MoHCp(CO)3 adsorbed on Mo(110) precovered with 11.4 H per nm², 1.75 nm² cell by RPBE//rev-vdW-DF2 (remark: the same calculation in rev-vdW-DF2 missed its lab check on clean surfaces; it may split as it lands; an adsorbed state may be short-lived) -> adsorption energy difference from the bare surface (positive if weaker) 1.18 eV
HI on ruthenium(0001) with a chd precoverage of 1.9 per nm², 1.59 nm² cell, chd: 1,3-cyclohexadiene by optB88-vdW//rev-vdW-DF2 (remark: the same calculation in rev-vdW-DF2 missed its lab check on clean surfaces; an adsorbed state may be short-lived; the clean surface's cell may differ in width) -> adsorption energy difference from the bare surface (positive if weaker) 0.10 eV